DFT results

With DD-PBE0 on HSE06 geometries, we obtain for Nb on Hf's site next to S on O's site in monoclinic HfO2 (P21/c) (charge -1, spin 1, on the O site with 3 Hf at a mean 2.08 Å, about C1 symmetry, nucleus: O with 3 Hf at 2.12 to 2.23 Å and 1 Nb at 2.17 Å, 2.17 Å from the atom with the most spin) (remark: the sign means little, as η is near 1) a ¹⁷O nuclear quadrupole coupling e²Qq/h of -0.54 MHz.

Calculations on S on O's site next to a vacancy of Zn in wurtzite ZnO (P63mc) (charge +1, spin 1/2, about C1 symmetry, nucleus: O with 4 Zn at 1.92 to 1.99 Å, 3.15 Å from the atom with the most spin) with r2SCAN on HSE06 geometries yield a ¹⁷O nuclear quadrupole coupling e²Qq/h of -0.40 MHz and an atomic spin population (Voronoi partitioning) of 0.022 electrons.

With r2SCAN on HSE06 geometries, we obtain for an Al atom occupying a Zr lattice site adjacent to an Al atom occupying a Hf lattice site in ordered Hf0.5Zr0.5O2 (Pc) (polar orthorhombic phase, Hf and Zr in alternate (001) planes, charge -1, spin 1/2, about C1 symmetry, nucleus: O with 2 Hf at 2.00 to 2.19 Å and 1 Zr at 2.14 Å, 2.69 Å from the atom with the most spin) (remark: this charge is never the stable one) a ¹⁷O nuclear quadrupole coupling e²Qq/h of 1.70 MHz and an atomic spin population (Voronoi partitioning) of 0.062 electrons.

Calculations on a Ti atom occupying a Hf lattice site in HfSiO4 (I41/amd) (charge -2, spin 1, about Cs symmetry, nucleus: O with 1 Si at 1.60 Å, 1 Hf at 2.12 Å and 1 Ti at 2.12 Å, 2.12 Å from the atom with the most spin) with r2SCAN on HSE06 geometries yield a ¹⁷O nuclear quadrupole coupling e²Qq/h of -2.52 MHz and an atomic spin population (Voronoi partitioning) of 0.041 electrons.

With r2SCAN on HSE06 geometries, we obtain for C on O's site next to Ga on Al's site in α-Al2O3 (R-3c) (charge +1, spin 1/2, about C1 symmetry, nucleus: O with 4 Al at 1.85 to 2.17 Å, 2.5 Å from the atom with the most spin) (remark: this charge is never the stable one) a ¹⁷O nuclear quadrupole coupling e²Qq/h of 1.97 MHz and an atomic spin population (Voronoi partitioning) of 0.060 electrons.

Calculations on a Na atom occupying a Mg lattice site adjacent to a N atom occupying an O lattice site in rock-salt MgO (charge +1, spin 1/2, about Cs symmetry, nucleus: O with 6 Mg at 2.09 to 2.15 Å, 2.71 Å from the atom with the most spin, mean of 2 alike) with r2SCAN on HSE06 geometries (remark: this charge is never the stable one; the sign means little, as η is near 1) yield a ¹⁷O nuclear quadrupole coupling e²Qq/h of -0.76 MHz.

With r2SCAN on HSE06 geometries, we obtain for Cr on Ti's site in tetragonal SrTiO3 (I4/mcm) (charge 0, spin 1, about C1 symmetry, nucleus: O with 1 Ti at 1.89 Å, 1 Cr at 2.01 Å and 2 Sr at 2.65 to 2.67 Å, 2.01 Å from the atom with the most spin) (remark: some of the distortion may be the host's own) a ¹⁷O nuclear quadrupole coupling e²Qq/h of -2.13 MHz and an atomic spin population (Voronoi partitioning) of 0.001 electrons.

Calculations on a Mg atom occupying a Ti lattice site adjacent to a Mg atom occupying a Ti lattice site in rutile TiO2 (charge -1, spin 1/2, about C1 symmetry, nucleus: O with 3 Ti at 1.90 to 2.01 Å, 2.53 Å from the atom with the most spin) with DD-PBE0 on HSE06 geometries (remark: this charge is never the stable one; the sign means little, as η is near 1) yield a ¹⁷O nuclear quadrupole coupling e²Qq/h of 1.61 MHz.